Simulation summary

[r²SCAN with semicore states] amorphous InGaZnO4 cooled from the melt at 270 K/ps, O atom (bonded to 2 In, 1 Ga and 1 Zn at 1.83 to 2.27 Å), defect-free, quenched sample 6 (remark: such values missed their lab check; a learned potential made the glass): nuclear quadrupole coupling constant C_Q of ¹⁷O = -1.55 MHz
[r²SCAN] hexagonal lanthanum(III) oxide, substitutional Mn impurity at the La site, net spin 3 μB at charge +1 and 4 μB at charge 0, in a metastable form at charge 0 (remark: one charge is never the lowest (negative U); the host also self-traps holes; such energies were too low in their lab check): vertical emission energy for radiative hole capture at charge state 0 = 0.20 eV, E_opt (vertical), hole photoionization to the valence band from charge +1 = 2.92 eV